First-principles data

r2SCAN+rVV10 predicts that CeEuP2 (R-3m, No. 166) has a nearest neighbours (Ce–P) of 2.87 Å and a nearest neighbours (Eu–P) of 2.98 Å.

r2SCAN+rVV10 predicts that Rb3Pb2CeSe6 (C2/m, No. 12) has a nearest neighbours (Ce–Se) of 2.87 Å, a nearest neighbours (Pb–Se) of 3.02 Å and a nearest neighbours (Rb–Se) of 3.39 Å.